First-principles data

With DFT-HSE06, we obtain for NbMo₂C₃ (P-62c) a calculated band gap of 0.0 eV. Calculations on a (0 0 1)-oriented BaIr₂ surface (P4₃32) (8.4 Å thick film) with DFT (LDA) yield a calculated band gap of 0.0 eV. With DFT-HSE06, we obtain for MgAgCl₃ (R-3) a calculated band gap of 4.5 eV. Calculations on a (1 0 0)-oriented SrInN surface (P4/nmm) (5.8 Å thick film) with DFT-PBEsol yield a calculated band gap of 0.0 eV. Calculations on a (0 1 0)-oriented La₂CuSn₆ surface (Amm2) (8.9 Å thick film) with DFT (LDA) yield a calculated band gap of 0.0 eV. Calculations on a (0 0 1)-oriented NaInSi₂O₆ clinopyroxene surface (5.1 Å thick film) with DFT-HSE06 yield a calculated band gap of 2.9 eV. Calculations on a (0 0 1)-oriented La₃GeS₂ surface (Immm) (12.5 Å thick film) with DFT-HSE06 yield a calculated band gap of 0.0 eV. Calculations on CsCl-type LiTl with HISS yield a calculated band gap of 0.0 eV.